DFT results

ScV2 in P6/mmm, +1% biaxial strain in the (0001) plane by CHGNet 0.3.0 (machine-learned potential) -> elastic strain energy 2.991 meV per atom, average in-plane normal stress (+ tensile, − compressive) 2.353 GPa
MgSrSSe in R3m by GGA-PBEsol -> B_0 58 GPa
potassium lithium titanium selenide (K2Li2TiSe4) in C222 by SevenNet-l3i5+D3(BJ) (machine-learned potential) -> VRH shear modulus G 9.38 GPa, Young's modulus (Voigt–Reuss–Hill average) 24.44 GPa, Poisson's ratio (Hill) 0.303, aggregate compressional wave velocity V_P 3.162 km s⁻¹, transverse wave speed c_T in a polycrystalline solid 1.680 km s⁻¹, Debye temperature from elastic wave velocities 190.4 K
Ta4Nb4Mo intermetallic in I4/mmm by PET-OMat-S (machine-learned potential) -> volume per atom 17.9 Å³ per atom
magnesium zinc selenide (MgZn5Se6) in P3m1 by GLLB-SC -> hole effective mass (harmonic mean over directions) 0.377 m₀
Al3Ga5AsSb7 in Pmm2 by LDA -> hole effective mass (harmonic mean over directions) 0.080 m₀
HgTlN3O6 in R3 by SevenNet-l3i5 (machine-learned potential) (remark: without LO-TO splitting) -> highest optical phonon frequency at Γ 1328 cm-1
In3AlP2Sb2 in Amm2, +1% uniaxial strain along [100] by PET-OMAD-S (machine-learned potential) -> elastic strain energy 0.616 meV per atom, σ (uniaxial, tension positive) 0.679 GPa